Q: What does r2SCAN+rVV10 give for CuO2 [I41/amd]?
A: The density of electronic states g(E) within roughly 0.2 eV on either side of the Fermi level is 0.747 states/eV per atom.

Q: What does revTPSS give for InScGe2O7 [C2] (on the lattice of YScGe2O7)?
A: The hole conductivity effective mass (directional harmonic mean) is 1.377 mₑ.

Task: estimate the GGA-PBEsol result for Zn2PbSe4 [I-42m].
Answer: lowest ω_opt(Γ) (< 0 if imaginary) 59.19 cm-1

Q: What does PET-OMat-S (machine-learned potential) give for Ba2Sr2SnS5 [P1] (P1 order with 50% unlike pairs)?
A: The volume is 30.0 Å³/atom.

Q: What does GGA-PBEsol give for AgCd2GaTe4 [I-42m]?
A: The m_e* is 0.05 mₑ.

Task: estimate the GGA-PBEsol result for SnGe4Se5 [C2/m] (+0.5% uniaxial strain along [100]).
Answer: volume 22.4 Å³/atom

Task: estimate the MACE-MPA-0 (machine-learned potential) result for Ru2Co3PtAl2 [Pmmm].
Answer: bulk elastic modulus 191 GPa

Task: estimate the GGA-PBEsol result for ScSbS2 [C2/c].
Answer: volume 23.0 Å³/atom

Task: estimate the r²SCAN result for Ti4AlSn [P-6m2].
Answer: formation energy per atom -0.36 eV atom⁻¹

Task: estimate the GGA-PBEsol result for ZrTi5AlAs2 [Amm2].
Answer: density of electronic states g(E) within roughly 0.2 eV on either side of the Fermi level 0.447 states/eV per atom

Q: What does PBEsol+DMFT give for HfV2N [P4/nmm]?
A: The calculated bandgap is 0.00 eV.

Q: What does vdW-DF-cx give for Ti4AuAsC2 [P-6m2]?
A: The calculated bandgap is 0.00 eV.